[PET-OMAD-S (machine-learned potential)] CaGa3Al (I4mm): lowest optical phonon at the zone centre (negative if imaginary) = -33.70 cm⁻¹